DFT results

HfTiS2Se2 in P2/m was studied in rVV10 (remark: without LO-TO splitting), where its highest Γ-point phonon frequency equals 310 cm⁻¹.

Within GGA-PBEsol, a neutral Fe vacancy in Na2FeZnAs2 in P-4m2 (24-atom cell, from the pure elements) (remark: not the ground state) is found to have a formation energy E_f of -0.2 eV.

Within PBE+D3, Hg2ZnTe3 in Imm2 is found to have an isotropic shear modulus μ (Hill approximation) of 14.19 GPa, a Young's modulus (Voigt–Reuss–Hill average) of 38.48 GPa, a Poisson's ratio (Voigt–Reuss–Hill average) of 0.356, an isotropic aggregate VP of 2.990 km s⁻¹, an aggregate shear-wave velocity VS of 1.415 km s⁻¹ and an elastic-constant Debye temperature TD of 147.6 K.

The (100) surface of KAg2AsO4 in I-42m (14.7 Å film) was studied in revPBE+D3(BJ), where its EA equals 4.5 eV.

Within GGA-PBE, ZnCd3S4 in P-43m is found to have a bulk elastic modulus of 57 GPa.

Within PET-OMAD-S (machine-learned potential), Nb6C5N in P-31m is found to have an enthalpy of formation of -0.7 eV per atom.

Within DFT-LDA, the (10-10) facet of 2H-SiC in P6_3mc (hydrogen-terminated film, 8.0 Å thick) is found to have a calculated bandgap of 2.8 eV. In the lab, bulk SiC (2H, P63mc) shows a band gap of 3.33 eV.

Within r²SCAN, a neutral vacancy on the S sublattice in Rb2MnS2 in Ibam (periodic cell with 30 atoms) (remark: not the ground state) is found to have a net spin magnetisation per cell of 30 μ_B and a maximum local spin moment of 4.237 μ_B.